DFT results

| compound | symmetry | case | theory | remark | result |
|---|---|---|---|---|---|
| In₂AlNSb₂ | I4̄m2 | - | GGA-PBEsol | doubtful: the average over energy may be far from the value at the Fermi level itself, and can even change the other way | near-Fermi-level density of states (DOS, window half-width ≈ 0.4 eV) 0.280 states/eV per atom |
| Ta₂SnPbS₄ | P3̄m1 | periodic 1/1 multilayer | rSCAN | - | near-Fermi-level density of states (DOS, window half-width ≈ 0.4 eV) 0.284 states/eV per atom |
| Ti₂NbVCr₂N₆ | P3̄m1 | periodic 2/2 multilayer | LDA | - | near-Fermi-level density of states (DOS, window half-width ≈ 0.4 eV) 0.651 states/eV per atom; spin polarization near E_F 17.17 %; maximum local spin moment 1.830 μ_B |
| HfSSe | P6₃mc | - | LDA | - | near-Fermi-level density of states (DOS, window half-width ≈ 0.4 eV) 0.241 states/eV per atom |
| Ta₂SnSiC₄ | P3m1 | periodic 1/1 multilayer | GGA-PBEsol | - | near-Fermi-level density of states (DOS, window half-width ≈ 0.4 eV) 0.328 states/eV per atom |
| NbWS₂Se₂ | Pm | - | rev-vdW-DF2 | - | near-Fermi-level density of states (DOS, window half-width ≈ 0.4 eV) 0.442 states/eV per atom |
| Zr₂CoP | P2₁/m | - | WC | - | near-Fermi-level density of states (DOS, window half-width ≈ 0.4 eV) 0.843 states/eV per atom |
| BaSrPt₂AsP | P3m1 | periodic 1/1 multilayer | GGA-PBEsol | - | near-Fermi-level density of states (DOS, window half-width ≈ 0.4 eV) 0.521 states/eV per atom |
| TaNb₅C₃N₃ | P31m | periodic 1/1 multilayer | r²SCAN | - | near-Fermi-level density of states (DOS, window half-width ≈ 0.4 eV) 0.392 states/eV per atom |
| HfZrCN | P6̄m2 | periodic 4/4 multilayer | GGA-PBE | - | near-Fermi-level density of states (DOS, window half-width ≈ 0.4 eV) 0.247 states/eV per atom |
| B2 MgLi | - | - | GGA-PBEsol | - | near-Fermi-level density of states (DOS, window half-width ≈ 0.4 eV) 0.408 states/eV per atom |
| Sr₂N | R3̄m | - | r2SCAN+D3(BJ) | - | near-Fermi-level density of states (DOS, window half-width ≈ 0.4 eV) 0.298 states/eV per atom |